Calculated properties

gas-phase reaction ZnMe(iPr) → ZnHMe + propene; CCSD(T)//PBE0-D3(BJ) (remark: not checked against measurements); heat of reaction at 298 K (ΔH, negative if exothermic) 88.5 kJ mol⁻¹
gas-phase reaction TeH(tBu) → TeH2 + Me2C=CH2; CCSD(T)//PBE0-D3(BJ) (remark: not checked against measurements); heat of reaction at 298 K (ΔH, negative if exothermic) 82.5 kJ mol⁻¹
bimolecular gas-phase abstraction step SiH3 + MoO2F2 → SiH3F + MoO2F; PW6B95-D3(BJ)//ωB97X-D3(BJ) (remark: the same calculation in ωB97M-V missed its lab check on transition metals' reaction enthalpies); heat of reaction ΔH at 298 K -79.9 kJ mol⁻¹
gas-phase reaction SeBr2 + NH3 → SeBr(NH2) + HBr; CCSD(T)//PBE0-D3(BJ) (remark: not checked against measurements); heat of reaction at 298 K (ΔH, negative if exothermic) 27.0 kJ mol⁻¹
exchange reaction ScCl3(g) + Zn(C2H5)2(g) → Sc(C2H5)Cl2(g) + Zn(C2H5)Cl(g); PW6B95-D3(BJ)//ωB97X-D3(BJ) (remark: not checked against measurements); heat of reaction ΔH at 298 K 32.6 kJ mol⁻¹
the gas-phase reaction AlH2Br → AlH2 + Br; r²SCAN+rVV10//PBE0-D3(BJ) (remark: not checked against measurements); ΔH_rxn at 298 K 427.6 kJ mol⁻¹
gas-phase reaction Y(NEtMe)3 → YH(NEtMe)2 + MeN=CHMe; ωB97M-V//PBE0-D3(BJ) (remark: not checked against measurements); heat of reaction at 298 K (ΔH, negative if exothermic) 171.4 kJ mol⁻¹; Gibbs free energy of reaction at 298 K and 1 bar 113 kJ mol⁻¹; Gibbs free energy of reaction at 500 K and 1 bar 70 kJ mol⁻¹; Gibbs free energy of reaction at 700 K and 1 bar 27 kJ mol⁻¹
the gas-phase reaction SiH3Br → SiH3 + Br; r²SCAN+rVV10//PBE0-D3(BJ) (remark: not checked against measurements); ΔH_rxn at 298 K 375.8 kJ mol⁻¹
gas-phase reaction Ru(allyl)2(CO)2 + NH3 → Ru(allyl)(NH2)(CO)2 + propene; r²SCAN-D4//PBE0-D3(BJ) (remark: not checked against measurements); heat of reaction at 298 K (ΔH, negative if exothermic) 73.2 kJ mol⁻¹
gas-phase reaction C6H5NH2 + Si(O)(OSiH3)2 → Si(OH)(OSiH3)2(NHC6H5), second reactant: a molecular model of a silanone, which is an Si=O; surface modeled: silica; PBE0-D3(BJ)//ωB97X-D3(BJ) (remark: not checked against measurements); heat of reaction ΔH at 298 K -266.0 kJ mol⁻¹
gas-phase reaction Ru(C2H5)Cp(CO) + SiH3OH → RuH(OSiH3)(C2H5)Cp(CO), second reactant: a molecular model of a lone silanol, in its smallest model; surface modeled: silica; ωB97M-V//ωB97X-D3(BJ) (remark: not checked against measurements; a species has a lower, rearranged form); heat of reaction ΔH at 298 K 40.8 kJ mol⁻¹; reaction Gibbs free energy (T = 100 °C, p = 1 bar) 107.3 kJ mol⁻¹; reaction Gibbs free energy (T = 200 °C, p = 1 bar) 125.5 kJ mol⁻¹; reaction Gibbs free energy (T = 300 °C, p = 1 bar) 143.8 kJ mol⁻¹; reaction Gibbs free energy (T = 400 °C, p = 1 bar) 161.9 kJ mol⁻¹
gas-phase reaction MoO2Br2 + Si(NH2)(OSiH3)3 → MoO2(NH2)Br + SiBr(OSiH3)3, second reactant: a molecular model of an amino group on oxide; surface modeled: silicon oxynitride; PBE0-D3(BJ)//ωB97X-D3(BJ) (remark: not checked against measurements); heat of reaction ΔH at 298 K 18.1 kJ mol⁻¹
the gas-phase oxidative addition IrH(CO)3 + H2 → IrH3(CO)3; CCSD(T)//ωB97X-D3(BJ) (remark: the same calculation in ωB97M-V missed its lab check on transition metals' reaction enthalpies); heat of reaction ΔH at 298 K -86.8 kJ mol⁻¹
gas-phase reaction InH2(iPr) → InH3 + propene; ωB97M-V//PBE0-D3(BJ) (remark: not checked against measurements); heat of reaction at 298 K (ΔH, negative if exothermic) 78.0 kJ mol⁻¹; Gibbs free energy of reaction at 298 K and 1 bar 37 kJ mol⁻¹; Gibbs free energy of reaction at 500 K and 1 bar 9 kJ mol⁻¹; Gibbs free energy of reaction at 700 K and 1 bar -19 kJ mol⁻¹
gas-phase reaction POF3 → PF3 + O; r²SCAN+rVV10//PBE0-D3(BJ) (remark: not checked against measurements); ΔH_rxn at 298 K 564.2 kJ mol⁻¹
the gas-phase reaction HfH4 + NH3 → HfH3(NH2) + H2; ωB97M(2)//PBE0-D3(BJ) (remark: not checked against measurements); heat of reaction at 298 K (ΔH, negative if exothermic) -138.4 kJ mol⁻¹
gas-phase reaction Hf(N(CH3)2)3Cp + SiH3OH → Hf(N(CH3)2)3(OSiH3) + CpH, second reactant: a molecular model of a lone silanol, in its smallest model; surface modeled: silica; r²SCAN-D4//ωB97X-D3(BJ) (remark: not checked against measurements); heat of reaction ΔH at 298 K -20.7 kJ mol⁻¹
the gas-phase reaction Al(CH3)Br2 → AlBr + CH3Br; CCSD(T)//PBE0-D3(BJ) (remark: not checked against measurements); ΔH_rxn at 298 K 279.9 kJ mol⁻¹
gas-phase reaction RuO4 + Si(OH)(NH2)3 → RuO3(OSi(NH2)3)(OH), second reactant: a molecular model of a silanol on nitride; surface modeled: silicon nitride; PBE0-D3(BJ)//ωB97X-D3(BJ) (remark: not checked against measurements; a species has a lower, rearranged form); heat of reaction ΔH at 298 K 86.0 kJ mol⁻¹
gas-phase reaction SiH2Br2 → SiH2Br + Br; optB88-vdW//PBE0-D3(BJ) (remark: not checked against measurements); ΔH_rxn at 298 K 367.0 kJ mol⁻¹
gas-phase reaction Ru(chd)(CO)2 + Si(OOH)(OSiH3)3 → RuH(OOSi(OSiH3)3)(chd)(CO)2, second reactant: a molecular model of a hydroperoxide; surface modeled: silica; chd: 1,3-cyclohexadiene; r²SCAN-D4//ωB97X-D3(BJ) (remark: not checked against measurements; a species has a lower, rearranged form); heat of reaction ΔH at 298 K -47.8 kJ mol⁻¹
the gas-phase reaction ScCp2Cl → ScCpCl + Cp; PBE0-D3(BJ) (remark: not checked against measurements); ΔH_rxn at 298 K 399.4 kJ mol⁻¹; reaction entropy ΔS at T = 298 K and p = 1 bar 214 J/(mol K)
gas-phase reaction HfCl4 + cyclo[NHSiH2NHSiH2] → Hf(cyclo[NSiH2NHSiH2])Cl3 + HCl, second reactant: a molecular model of a silazane ring of two Si; surface modeled: silicon nitride; PW6B95-D3(BJ)//ωB97X-D3(BJ) (remark: not checked against measurements; a structure keeps a stray imaginary mode); heat of reaction ΔH at 298 K 45.8 kJ mol⁻¹
gas-phase reaction Te(tBu)2 + H2O → Te(tBu)(OH) + isobutane; PBE0-D3(BJ) (remark: not checked against measurements); heat of reaction at 298 K (ΔH, negative if exothermic) 17.9 kJ mol⁻¹; reaction entropy ΔSr (298 K, 1 bar) 35 J/(mol K)
gas-phase reaction AlH2Cp → AlHCp + H; r²SCAN+rVV10//PBE0-D3(BJ) (remark: not checked against measurements); ΔH_rxn at 298 K 314.8 kJ mol⁻¹
gas-phase silylation CoCp(CO)2 + SiH4 → Co(SiH3)(CO)2 + CpH; PW6B95-D3(BJ)//ωB97X-D3(BJ) (remark: not checked against measurements; a ground state's spin is unsure); heat of reaction ΔH at 298 K 184.4 kJ mol⁻¹
gas-phase reaction CH2NH → CHNH + H; ωB97M-V//PBE0-D3(BJ) (remark: not checked against measurements); ΔH_rxn at 298 K 399.8 kJ mol⁻¹
gas-phase reaction CH2CHCHCH2 → CH2CHCHCH + H; ωB97M(2)//PBE0-D3(BJ) (remark: not checked against measurements); ΔH_rxn at 298 K 470.4 kJ mol⁻¹
exchange reaction GeH4(g) + AlCl3(g) → GeH3Cl(g) + AlHCl2(g); PW6B95-D3(BJ)//ωB97X-D3(BJ) (remark: not checked against measurements); heat of reaction ΔH at 298 K 78.0 kJ mol⁻¹
the gas-phase abstraction RhF6 + SiH3 → RhF5 + SiH3F; PBE0-D3(BJ)//ωB97X-D3(BJ) (remark: the same calculation in ωB97M-V missed its lab check on transition metals' reaction enthalpies); heat of reaction ΔH at 298 K -421.8 kJ mol⁻¹
insertion channel of the gas-phase SiH2 + RhH(CO)4 reaction leading to Rh(SiH3)(CO)4; PW6B95-D3(BJ)//ωB97X-D3(BJ) (remark: the same calculation in ωB97M-V missed its lab check on transition metals' reaction enthalpies); heat of reaction ΔH at 298 K -275.0 kJ mol⁻¹
bimolecular gas-phase abstraction step SiCl3 + TiI4 → SiCl3I + TiI3; CCSD(T)//ωB97X-D3(BJ) (remark: the same calculation in ωB97M-V missed its lab check on transition metals' reaction enthalpies); heat of reaction ΔH at 298 K -57.9 kJ mol⁻¹